DFT results

Ca2Pd3Sb4 (I4/mmm) | r²SCAN | volume 23.5 Å³ per atom
Ti2CN (R-3m) | r2SCAN+DMFT at 600 K with no U on the anions | weight of the conductivity under 0.5 eV by DMFT, as a share of the bands' 93 % | daylight transmittance of a metal's 10 nm film by DMFT 50 % | solar absorptance of a flat surface by DMFT 47.7 % | absorption coefficient at 5000 nm by DMFT 58.9 per μm | reflectance at 5000 nm by DMFT 97 % | paramagnet's gap in DMFT's optics 0.0 eV
chalcopyrite ZnGeP2 (I-42d), gap: own, wavelength: 193, period: 100, width: 30, height: 150 | Meep, on r2SCAN+rVV10 | wire-grid extinction ratio at 193 nm 20.7 dB | wire-grid transmittance at 193 nm 36 %
ZnGaON (Pmc21) | Boltzmann equation in r2SCAN | share of the lattice thermal conductivity that is tunnelling between modes at 300 K by the Boltzmann equation in r2SCAN 0.34 % | ratio of the best direction's lattice thermal conductivity to the worst's at 300 K by the Boltzmann equation in r2SCAN 1.34 | lattice thermal conductivity in its worst direction at 300 K by the Boltzmann equation in r2SCAN 32.28 W/(m K) | mean width of the phonons, as a share of their frequency, at 300 K by the Boltzmann equation in r2SCAN 0.95 % | mean lattice thermal conductivity at 300 K by the Boltzmann equation in r2SCAN 38.24 W/(m K)